Computed values

Formula & Case & Method & Remark & Result \\
\hline
thermal ALD of TaSi2 on Si-terminated TaSi2(10-12) from TaCp(CO)4, then SiH4 & doses: 10 Pa for 2 s then 100 Pa for 10 s, with 5 s purges & a mean-field microkinetic model on optB88-vdW//rev-vdW-DF2 (worse than guessing on published processes) & this model missed its lab check; the model has no sink for the precursor's carbon, so any that stays limits growth; saturation is unsure, as dense layers rebuild the surface; no growth of TaSi2, with solid SiC favoured; that may be false, as this functional puts deposition too far uphill & net areal density of Si atoms added per cycle at 100 °C 0.00 atoms/nm²; net areal density of Ta atoms added per cycle at 100 °C 0.00 atoms/nm²; net areal density of Si atoms added per cycle at 200 °C 0.00 atoms/nm²; net areal density of Ta atoms added per cycle at 200 °C 0.00 atoms/nm²; net areal density of Si atoms added per cycle at 300 °C 0.00 atoms/nm²; net areal density of Ta atoms added per cycle at 300 °C 0.00 atoms/nm² \\
AB-type thermal ALD process (A = Ti(CH₃CH(CH₃)O)4, B = SiH₂I₂) for TiSi₂ on Si-terminated TiSi₂(111) in the C54 structure & doses: 10 Pa for 2 s then 100 Pa for 10 s, with 5 s purges & a mean-field microkinetic model on rev-vdW-DF2 (worse than guessing on published processes) & this model missed its lab check; the model has no sink for the precursor's carbon, so any that stays limits growth; saturation is unsure, as dense layers rebuild the surface; no growth of TiSi2, with solid SiC favoured; that may be false, as this functional puts deposition too far uphill; not yet steady & net areal density of Si atoms added per cycle at 100 °C 0.00 atoms/nm²; net areal density of Ti atoms added per cycle at 100 °C 0.00 atoms/nm² \\
thermal ALD of WSi2 on Si-terminated tetragonal WSi2(112) from WOF4, then SiH3Cl & doses: 10 Pa for 2 s then 100 Pa for 10 s, with 5 s purges & a mean-field microkinetic model on r²SCAN+rVV10//rev-vdW-DF2 (worse than guessing on published processes) & this model missed its lab check; some by-products' volatility is assumed; saturation is unsure, as dense layers rebuild the surface; no growth of WSi2, with solid SiO2 favoured; that may be false, as this functional puts deposition too far uphill & net areal density of Si atoms added per cycle at 100 °C 0.00 atoms/nm²; net areal density of W atoms added per cycle at 100 °C 0.00 atoms/nm²; net areal density of Si atoms added per cycle at 400 °C 0.00 atoms/nm²; net areal density of W atoms added per cycle at 400 °C 0.00 atoms/nm² \\